DFT results

Compound & Case & Theory & Remark & Result \\
\hline
Ga-Zn-O in the amorphous phase (Ga:Zn at. ratio 5:1) & O atom (bonded to 3 Ga at 1.91 to 1.99 Å), defect-free, quenched sample 2 & r2SCAN with semicore states & such values missed their lab check; a learned potential made the glass & ¹⁷O quadrupolar coupling constant C_Q 4.99 MHz \\
glassy Ga2O3 & O atom (neighbours Ga at 1.80 Å (which has 4 O), Ga at 1.82 Å (4 O), Ga at 2.34 Å (4 O); 3.01 Å from the defect) at an O vacancy (charge 0; the missing O was bonded to 3 Ga; nearest metals Ga at 1.1 Å, Ga at 1.7 Å, Ga at 2.6 Å, Ga at 3.1 Å and Ga at 3.5 Å) & r²SCAN & such values missed their lab check; a learned potential made the glass & ¹⁷O quadrupolar coupling constant C_Q 5.57 MHz; EFG asymmetry parameter η 0.72 \\
amorphous InGaZnO4 (cooled at 270 K/ps) & O atom (bonded to 2 In, 1 Ga and 1 Zn; 2.46 Å from the defect) at an O vacancy (charge +2; the missing O was bonded to 2 In and 2 Zn; nearest metals In at 2.4 Å, Zn at 2.4 Å, In at 2.4 Å, Zn at 2.5 Å and Zn at 3.2 Å) & HSE06 on r2SCAN geometries & such values missed their lab check; a learned potential made the glass; the sign means little, as η is near 1 & ¹⁷O quadrupolar coupling constant C_Q 1.31 MHz \\
amorphous In-Ga-Zn-O (In:Ga:Zn = 4:2:3) & O atom (bonded to 1 In, 2 Ga and 1 Zn at 1.89 to 2.37 Å), defect-free, quenched sample 6 & HSE06 on r2SCAN geometries & such values missed their lab check; a learned potential made the glass & ¹⁷O quadrupolar coupling constant C_Q -3.48 MHz \\
amorphous In-Ga-Zn-O (In:Ga:Zn = 1:2:1) & O atom (bonded to 3 Ga at 1.83 to 2.08 Å), defect-free, quenched sample 2 & r2SCAN with semicore states & such values missed their lab check; a learned potential made the glass & ¹⁷O quadrupolar coupling constant C_Q 5.54 MHz \\
amorphous In-Ga-Zn oxide (In:Ga:Zn = 1:1:4) & O atom (bonded to 4 Zn; 3.87 Å from the defect) at interstitial H (charge -1; as H on metal; nearest metals Ga at 1.6 Å, Zn at 2.6 Å, Zn at 2.9 Å, Zn at 3.0 Å and Zn at 3.0 Å) & LAK on r2SCAN geometries & such values missed their lab check; a learned potential made the glass; usually not the lowest form at this charge & ¹⁷O quadrupolar coupling constant C_Q 3.76 MHz \\
amorphous In-Ga-Zn-O (In:Ga:Zn = 1:3:2) & O atom (bonded to 2 Ga and 2 Zn; 3.49 Å from the defect) at an O vacancy (charge +2; the missing O was bonded to 2 In and 1 Zn; nearest metals In at 2.2 Å, In at 2.5 Å, Zn at 2.7 Å, Ga at 3.4 Å and Ga at 3.5 Å) & HSE06 on r2SCAN geometries & such values missed their lab check; a learned potential made the glass; includes a lasting rearrangement of the glass & ¹⁷O quadrupolar coupling constant C_Q -2.43 MHz \\
amorphous In-Ga-Zn-O (In:Ga:Zn = 2:1:1) & O atom (bonded to 3 In and 1 Zn; 3.25 Å from the defect) at an O vacancy holding one H (charge -1; as H on metal; the missing O was bonded to 4 In; nearest metals In at 1.9 Å, In at 2.4 Å, In at 2.7 Å, In at 2.9 Å and In at 3.5 Å) & r²SCAN & such values missed their lab check; a learned potential made the glass; it may ionize in a larger cell; metals trap two of the electrons, and in HSE06 such forms are almost never as stable as charge +1 & ¹⁷O quadrupolar coupling constant C_Q 0.95 MHz; EFG asymmetry parameter η 0.56 \\
amorphous In-Ga-Zn-O (In:Ga:Zn = 3:1:2) & O atom (bonded to 2 In and 2 Zn at 1.98 to 2.27 Å), defect-free, quenched sample 1 & HSE06 on r2SCAN geometries & such values missed their lab check; a learned potential made the glass & ¹⁷O quadrupolar coupling constant C_Q 3.10 MHz \\
amorphous In-Ga-Zn-O (In:Ga:Zn = 1:1:2) & O atom (bonded to 3 In and 1 Zn; 3.07 Å from the defect) at an O vacancy holding one H (charge +1; as H on metal; the missing O was bonded to 1 In and 2 Zn; nearest metals Zn at 1.8 Å, Zn at 1.9 Å, In at 2.8 Å, Zn at 2.8 Å and Zn at 3.3 Å) & HSE06 on r2SCAN geometries & such values missed their lab check; a learned potential made the glass; the sign means little, as η is near 1 & ¹⁷O quadrupolar coupling constant C_Q -2.37 MHz \\
amorphous In-Ga-Zn oxide (In:Ga:Zn = 2:1:3) & O atom (bonded to 2 In and 2 Zn; 3.39 Å from the defect) at interstitial H (charge -1; as H on metal; nearest metals Zn at 1.7 Å, In at 2.0 Å, Zn at 3.0 Å, In at 3.0 Å and Zn at 3.5 Å) & LAK on r2SCAN geometries & such values missed their lab check; a learned potential made the glass; usually not the lowest form at this charge & ¹⁷O quadrupolar coupling constant C_Q 2.57 MHz \\
Ga-Zn-O in the amorphous phase (Ga:Zn at. ratio 1:5) & O atom (bonded to 1 Ga and 3 Zn; 3.86 Å from the defect) at interstitial H (charge +1; as a hydroxyl; nearest metals Zn at 2.4 Å, Zn at 2.4 Å, Zn at 2.6 Å, Zn at 2.8 Å and Zn at 2.8 Å) & r²SCAN & such values missed their lab check; a learned potential made the glass; includes a lasting rearrangement of the glass & ¹⁷O quadrupolar coupling constant C_Q 2.70 MHz; EFG asymmetry parameter η 0.11 \\